Co2Si (Fm-3m) ((001) plane strained biaxially by -1%) was studied in PET-OMat-S (machine-learned potential), where its strain energy per atom equals 2.265 meV/atom and its average in-plane stress (tensile positive) equals -2.970 GPa.
Cd3HgS2Se2 (R3m) ((10-10) plane strained biaxially by +3%) was studied in optB88-vdW, where its strain energy per atom equals 9.978 meV/atom and its average in-plane stress (tensile positive) equals 1.873 GPa.
Ti5In (P-62m) ((0001) plane strained biaxially by -0.5%) was studied in SevenNet-l3i5 (machine-learned potential), where its strain energy per atom equals 0.305 meV/atom and its average in-plane stress (tensile positive) equals -0.521 GPa.
Within vdW-DF3-opt1, Mg2C (Fm-3m) ((001) plane strained biaxially by -1.5%) is found to have a strain energy per atom of 6.496 meV/atom and an average in-plane stress (tensile positive) of -4.604 GPa.
Ag3Cd2BiO6 (C2/m) ((010) in-plane biaxial strain of -3%, no out-of-plane cell relaxation) was studied in r²SCAN, where its strain energy per atom equals 27.54 meV/atom and its average in-plane stress (tensile positive) equals -10.06 GPa.
Within Stillinger-Weber (force field), Hg2Zn3S2Te3 (Imm2) (uniaxial strain ε = +2% along [100]) is found to have a strain energy per atom of 1.763 meV/atom and an applied uniaxial stress (σ > 0 for tension) of 1.026 GPa.
orthorhombic Cu2GeSe3 ((010) plane strained biaxially by -1%) was studied in HSE12s, where its strain energy per atom equals 1.655 meV/atom and its average in-plane stress (tensile positive) equals -1.209 GPa.
Rb2LiAlF6 (P-3m1) (-2% biaxial strain in the (11-20) plane) was studied in PET-MAD-S 1.6 (machine-learned potential), where its strain energy per atom equals 3.035 meV/atom and its average in-plane stress (tensile positive) equals -1.721 GPa.
WPt2 (Immm) (uniaxial strain ε = -2.25% along [100]) was studied in PET-OMAD-S (machine-learned potential), where its strain energy per atom equals 9.262 meV/atom and its applied uniaxial stress (σ > 0 for tension) equals -9.335 GPa.
AgPS (Pnma) ((001) plane strained biaxially by -1.2%) was studied in PET-OMAD-S (machine-learned potential), where its strain energy per atom equals 1.441 meV/atom and its average in-plane stress (tensile positive) equals -0.954 GPa.
Within PET-OMat-S+D3(BJ) (machine-learned potential), MgCd2Hg2Te5 (R3m) ((0001) plane strained biaxially by +1%) is found to have a strain energy per atom of 1.428 meV/atom and an average in-plane stress (tensile positive) of 0.670 GPa.
Within HSE, BaGa (R-3m) (uniaxial strain ε = +1.5% along [11-20]) is found to have a strain energy per atom of 0.585 meV/atom and an applied uniaxial stress (σ > 0 for tension) of 0.700 GPa.
MgCd2SeSTe (Cm) ((001) plane strained biaxially by +3%) was studied in vdW-DF2, where its strain energy per atom equals 8.090 meV/atom and its average in-plane stress (tensile positive) equals 1.411 GPa.
Within PET-OMAD-S (machine-learned potential), Si2CSn (Fmm2) ((010) in-plane biaxial strain of +3%, no out-of-plane cell relaxation) is found to have a strain energy per atom of 24.13 meV/atom and an average in-plane stress (tensile positive) of 6.433 GPa.
Within GGA-PBEsol, B1 ZnO (uniaxial strain ε = +0.75% along [001]) is found to have a strain energy per atom of 0.214 meV/atom and an applied uniaxial stress (σ > 0 for tension) of 1.045 GPa.
Within SOGGA, ScGaAl2N4 (R3m) (+1.5% biaxial strain in the (0001) plane) is found to have a strain energy per atom of 6.006 meV/atom and an average in-plane stress (tensile positive) of 5.573 GPa.
Within GGA-PBEsol, Zn4S2SeTe (Pm) (uniaxial strain ε = +0.8% along [100]) is found to have a strain energy per atom of 0.476 meV/atom and an applied uniaxial stress (σ > 0 for tension) of 0.869 GPa.
In3GaN4 (I-42m) (+2% biaxial strain in the (001) plane) was studied in GGA-PBEsol, where its strain energy per atom equals 5.199 meV/atom and its average in-plane stress (tensile positive) equals 2.867 GPa.
Within r²SCAN, AcScTeO6 (P312) (+1% uniaxial strain along [0001]) is found to have a strain energy per atom of 0.524 meV/atom and an applied uniaxial stress (σ > 0 for tension) of 1.148 GPa.
anticotunnite Li2O ((001) plane strained biaxially by +2.4%) was studied in PET-OMAD-S (machine-learned potential), where its strain energy per atom equals 4.540 meV/atom and its average in-plane stress (tensile positive) equals 3.784 GPa.
LT-TiPtGe (uniaxial strain ε = +1% along [111]) was studied in rMS-RPBEl, where its strain energy per atom equals 1.147 meV/atom and its applied uniaxial stress (σ > 0 for tension) equals 2.266 GPa.
Within MS-B86bl, SnSi7 (P3m1) (+3.6% biaxial strain in the (0001) plane, other dimensions held) is found to have a strain energy per atom of 34.33 meV/atom and an average in-plane stress (tensile positive) of 6.575 GPa.
Within GGA-PBEsol, Li3TaO4 (C2/m) ((001) in-plane biaxial strain of -3%, no out-of-plane cell relaxation) is found to have a strain energy per atom of 16.12 meV/atom and an average in-plane stress (tensile positive) of -9.322 GPa.
MgCd3Te4 (Pmm2) ([001], [010] shear strain component = +1.2%) was studied in GGA-PBEsol, where its strain energy per atom equals 0.283 meV/atom and its shear component of the stress tensor equals 0.223 GPa.
Within r²SCAN, TeS (P1) ((001) plane strained biaxially by -1%) (remark: doubtful: it relaxed to a cell whose proportions differ from the given one's by over 8%) is found to have a strain energy per atom of 0.307 meV/atom and an average in-plane stress (tensile positive) of -0.157 GPa.
Within DFT-LDA, MgHg2ZnSe4 (R3m) (uniaxial strain ε = +1.6% along [0001]) is found to have a strain energy per atom of 1.292 meV/atom and an applied uniaxial stress (σ > 0 for tension) of 1.037 GPa.
Within GGA-PBEsol, AcRhH6 (R-3m) ((0001) in-plane biaxial strain of -3%, no out-of-plane cell relaxation) is found to have a strain energy per atom of 10.16 meV/atom and an average in-plane stress (tensile positive) of -6.023 GPa.
Within r2SCAN+D3(BJ)-ATM, Bi3S3O2 (I4/mmm) (-3% uniaxial strain along [100]) is found to have a strain energy per atom of 6.067 meV/atom and an applied uniaxial stress (σ > 0 for tension) of -3.134 GPa.
zinc-blende SiGe ((111) plane strained biaxially by +3.6%) was studied in GFN1-xTB (tight binding), where its strain energy per atom equals 26.46 meV/atom and its average in-plane stress (tensile positive) equals 4.701 GPa.
Pb4Cd2S3Se3 (C2/m) (+2.25% strain along the [010] axis, no transverse cell relaxation) was studied in DFT-LDA, where its strain energy per atom equals 4.080 meV/atom and its applied uniaxial stress (σ > 0 for tension) equals 2.349 GPa.
Within r²SCAN, B3 BeTe (uniaxial strain ε = -0.5% along [001]) is found to have a strain energy per atom of 0.146 meV/atom and an applied uniaxial stress (σ > 0 for tension) of -0.396 GPa.
cinnabar-type HgO ((11-20) plane strained biaxially by +1.5%) was studied in BLYP+D3(BJ), where its strain energy per atom equals 1.512 meV/atom and its average in-plane stress (tensile positive) equals 0.928 GPa.